Simulation summary

According to rev-vdW-DF2, the reaction Co(EtCp)* → Co* + (EtCp)* on Co(0001) (remark: this method puts whole depositions too far uphill) has a reaction energy (each species adsorbed separately) of 0.21 eV.
At the PBE0-D3(BJ)//ωB97X-D3(BJ) level, the gas-phase dissociative electron attachment e⁻ + AsPhCl2 → AsPhCl⁻ + Cl (remark: not checked against measurements) shows a thermochemical threshold energy at 0 K of 1.56 eV.
At the ωB97M-V//ωB97X-D3(BJ) level, the gas-phase dissociation CF3COOH → CF3 + HOCO (parent molecule: trifluoroacetic acid) (remark: not checked against measurements) shows a bond dissociation energy at 0 K of 3.93 eV.
At the ωB97M-V/SMD//B3LYP-D4 with no outer waters level, aqueous-phase [Co(HPO₄)(H₂O)₅]+ (octahedral, singlet, ligand bound by 1 phosphoryl O, protonated at phosphoryl O; ligand, in any protonation state: phosphate) shows a HOMO energy of -10.212 eV, a LUMO energy (may be a diffuse state) of -0.863 eV, a continuum solvation energy of -499.6 kJ/mol and a dipole moment (about the center of mass) of 21.80 D.
At the HSE06 ΔSCF on r2SCAN+rVV10 geometries level, a surface O atom (bonded to Si, and to Zn of the adsorbate; 0.3 Å below the adsorbate-free surface's top heavy atom) beside the adsorbed product of the step Zn-O-H* + HfCl4 → Zn-O-HfCl3* + HCl (earlier: ZnMe2 binds at O-H and loses Me as CH4, then H2O replaces the grafted group's Me with OH, releasing CH4) on SiO₂(101) (α-cristobalite, single SiOH: 4.9 nm⁻²) (coverage 0.61 per nm²) (remark: its lab check passed, but had no case like this; the product may have lower forms) shows a core-level O 1s binding energy (from the vacuum level of the adsorbate-free surface, calibrated to one measured line) of 536.40 eV and a core-level O 1s binding-energy shift (relative to the substrate's own line) of -1.55 eV.
According to ωB97M(2)//PBE0-D3(BJ), the gas-phase reaction In(NEtMe)3 + NH3 → In(NH2)(NEtMe)2 + HNEtMe (remark: not checked against measurements; the saddle lies below the separated products; the reactants first form a complex; the barrier from the reactants' complex may be much higher) has an activation enthalpy at 298 K (one step, from separated reactants) of -28.8 kJ/mol.
According to scalar-relativistic r2SCAN, the isolated neutral He–Ne diatomic system (lowest electronic state found, the interaction energy over the bare nuclei's repulsion) (remark: this method missed its lab check on noble gases' repulsion below 80 eV) has a screening function (0.6 Å apart) of 0.0915, a screening function (0.7 Å apart) of 0.0768, a screening function (0.8 Å apart) of 0.0622, a screening function (0.9 Å apart) of 0.0481, a screening function (1 Å apart) of 0.0359 and a screening function (1.1 Å apart) of 0.0262.
At the LAK level, an interstitial C atom in a stack of amorphous SiO₂ between two Ru(0001) electrodes, with 1.1 excess O atoms per nm² (1.0 Å from the electrode's outer plane at interface 1, 10.5×10¹³ per cm²) (remark: one site in one model; not checked against measurements) shows a formation energy at the electrode's Fermi level (against graphite) of 0.19 eV.
At the r2SCAN level, a Zn atom (bonded to 4 O; 3.79 Å from the defect) at interstitial H (charge -1; as H on metal; nearest metals In at 1.9 Å, In at 2.0 Å, In at 2.7 Å, Zn at 2.9 Å and In at 3.2 Å) in amorphous InGaZnO_x (In/Ga/Zn molar ratio 3/1/1) (remark: such values missed their lab check; a learned potential made the glass; usually not the lowest form at this charge; includes a lasting rearrangement of the glass) shows a quadrupole coupling C_Q of ⁶⁷Zn of 21.6 MHz and a field-gradient asymmetry η of 0.15.
According to r2SCAN with semicore states, an In atom (bonded to 6 O at 2.09 to 2.29 Å) in amorphous-phase In₂O₃ (defect-free, quenched sample 3) (remark: such values missed their lab check, which had only other elements; a learned potential made the glass) has a quadrupole coupling C_Q of ¹¹⁵In of -295 MHz.
According to r2SCAN+rVV10, single titanium adatom on suspended monolayer WSe₂ (1H polytype) without defects (remark: this method missed its lab check; the highest hop lies on one face, not in the crossing) has an energy relative to the free atom (at the transition state for passing through) of -0.80 eV and an energy relative to bulk Ti (at the transition state for passing through) of 4.08 eV.
According to LAK on r2SCAN geometries, an In atom (bonded to 6 O; 2.62 Å from the defect) at interstitial H (charge +1; as a hydroxyl; nearest metals Ga at 2.4 Å, In at 2.6 Å, Ga at 2.9 Å, In at 3.0 Å and In at 3.2 Å) in amorphous In-Ga oxide (In:Ga = 1:1) (remark: such values missed their lab check, which had only other elements; a learned potential made the glass; the sign means little, as η is near 1) has a quadrupole coupling C_Q of ¹¹⁵In of 202 MHz.
According to HISS + transition-state theory with r2SCAN prefactors, an O vacancy holding one H in amorphous Ga-Zn oxide (Ga:Zn = 5:1) (mean over sites) (remark: a learned potential made the glass; not checked against measurements) has a log10 of the lowest-barrier hop's rate per second (charge +1, from H on metal to a hydroxyl, at 100 °C) of -5.4, a log10 of the lowest-barrier hop's rate per second (charge +1, from H on metal to a hydroxyl, at 250 °C) of -0.2 and a log10 of the lowest-barrier hop's rate per second (charge +1, from H on metal to a hydroxyl, at 400 °C) of 2.8.
At the PBE0-D3(BJ) level, the gas-phase reaction Ga(vinyl)3 → GaH(vinyl)2 + C2H2 shows a magnitude of the transition state's imaginary frequency of 748 cm-1, a C-H distance in the transition state (breaking bond) of 1.787 Å, a Ga-C distance in the transition state (breaking bond) of 2.167 Å and a Ga-H distance in the transition state (forming bond) of 1.646 Å.
According to PBEsol with spin–orbit coupling + Landauer transport, the hcp Ti(0001) / fcc Ir(111) junction (listed from the bottom up, matched at 13:16 surface cells, strained by up to 1.4%, each crystal's close-packed rows turned from the last one's by 14°) (remark: the same calculation in r2SCAN missed its lab check; an idealized interface; may not be converged) has a specific resistance of 2.21 fΩ m², a mean electron reflection probability (incident from the lower Ti) of 54.1 %, a mean electron reflection probability (incident from the upper Ir) of 83.4 % and a Landauer conductance per area of 0.3104 ×10¹⁵ S/m².
At the harmonic free energies on RPBE//rev-vdW-DF2 level, an adlayer of atomic O on Pt(111) (1.29 nm² cell) (remark: rough, and ignores reactions) shows an equilibrium coverage (200 °C, under 10 Pa of O2) of 2.3 per nm², an equilibrium coverage (300 °C, under 10 Pa of O2) of 2.3 per nm² and an equilibrium coverage (400 °C, under 10 Pa of O2) of 0.0 per nm².